{"formula": "TaCo", "sg": "#166", "xc": "DFT (r2SCAN)", "magnetic moment per atom [μB per atom]": 0.09}
{"formula": "Mn(AsF6)2", "sg": "R-3", "xc": "r2SCAN+U+rVV10", "magnetic moment per atom [μB per atom]": 0.00}
{"formula": "NaLa₃Zn₄Sn₄", "sg": "#187", "xc": "DFT-PBEsol", "magnetic moment per atom [μB per atom]": 0.00}
{"formula": "Cd₂Si₂SbAs₃", "sg": "#7", "xc": "r2SCAN+rVV10", "magnetic moment per atom [μB per atom]": 0.00}
{"formula": "V2Cd2C", "sg": "P-3m1", "xc": "DFT (r2SCAN)", "remark": "the magnetic order is undecided", "magnetic moment per atom [μB per atom]": 0.06}
{"formula": "CsTaWO₆", "sg": "#74", "xc": "DFT (r2SCAN)", "magnetic moment per atom [μB per atom]": 0.00}
{"formula": "Li3VO4", "sg": "Pmn21", "xc": "r2SCAN+U+rVV10", "magnetic moment per atom [μB per atom]": 0.00}
{"formula": "K2PdTe2", "sg": "Immm", "xc": "r2SCAN+rVV10", "magnetic moment per atom [μB per atom]": 0.00}
{"formula": "CsAgZrS3", "sg": "Cmcm", "xc": "DFT (r2SCAN)", "magnetic moment per atom [μB per atom]": 0.00}
{"formula": "Pd5Au4Sn", "sg": "Cmmm", "xc": "DFT-PBEsol", "magnetic moment per atom [μB per atom]": 0.00}
{"formula": "Sc2TiCO2", "sg": "P63/mmc", "xc": "DFT (r2SCAN)", "magnetic moment per atom [μB per atom]": 0.00}
{"formula": "Mg₇Zn₄RuF₂₄", "sg": "#47", "xc": "DFT (r2SCAN)", "magnetic moment per atom [μB per atom]": 0.00}